1. CaCF in C2/m, no. 12: DFT-r2SCAN shear modulus G 20.5 GPa, Young's modulus 55.8 GPa, ν 0.36, crystal density 2.67 g/cm3, inverse volume compressibility 66.6 GPa, universal anisotropy index A^U 12
2. Ca2AlGeAs in P2_1/m, no. 11: DFT-r2SCAN shear modulus G 28.2 GPa, Young's modulus 71.6 GPa, ν 0.27, crystal density 3.44 g/cm3, inverse volume compressibility 51.3 GPa, universal anisotropy index A^U 0.57
3. Sc5NiCu4 in P4/mmm, no. 123: DFT-r2SCAN shear modulus G 44.5 GPa, Young's modulus 116 GPa, ν 0.31, crystal density 5.35 g/cm3, inverse volume compressibility 99.6 GPa, universal anisotropy index A^U 0.05
4. praseodymium disilicide (PrSi2) in I4_1/amd, no. 141: DFT-r2SCAN shear modulus G 34.0 GPa, Young's modulus 89.9 GPa, ν 0.32, crystal density 5.15 g/cm3, inverse volume compressibility 82.1 GPa, universal anisotropy index A^U 0.24; vs observed: density = 5.46 g/cm³ (tetragonal, 298 K)